According to r2SCAN meta-GGA, Sc6CuP2 (space group P-62m) has a width of the photon-energy range with hyperbolic dispersion of 0.00 eV and an interband ε2 averaged over 800–2500 nm of 23. At the r2SCAN meta-GGA level, Y3MgRh2 (space group P4/mmm) shows a width of the photon-energy range with hyperbolic dispersion of 0.00 eV and an interband ε2 averaged over 800–2500 nm of 29.